Computed values

DFT (LDA) predicts that Al4 Co1 Ni1 (P3m1) has a total magnetic moment per atom of 0.09 Bohr magnetons per atom.
DFT (PBEsol) predicts that Co2 Ni1 Ru1 (Cm) (8 GPa) has a total magnetic moment per atom of 0.62 Bohr magnetons per atom.
BEEF-vdW predicts that Co3 O6 Rb1 (C2/m) (+2% biaxial strain in (010), no Poisson relaxation) has a total magnetic moment per atom of 0.20 Bohr magnetons per atom.
DFT (r2SCAN) predicts that Cu3 Mo1 S4 (P-43m) (in the MoCu3Se4 lattice) has a total magnetic moment per atom of 0.12 Bohr magnetons per atom.
hybrid DFT (HSE06) gives Ca1 O10 V4 (Pmm2) (ferromagnetic (100) planes stacked antiferromagnetically) a total magnetic moment per atom of 0.13 Bohr magnetons per atom.
PBEsol+SOC gives C10H12Br2CuN4O2 (P-1) (4 GPa) a total magnetic moment per atom of 0.03 Bohr magnetons per atom.
PBEsol+U predicts that C8H28F10N4O2Ti2 (P21/c) (remark: not the ground state) has a total magnetic moment per atom of 0.00 Bohr magnetons per atom.
DFT (PBEsol) predicts that Co1 Fe1 Ga1 V1 (F-43m) ([001] axis strained uniaxially by +0.8%) has a total magnetic moment per atom of 0.24 Bohr magnetons per atom.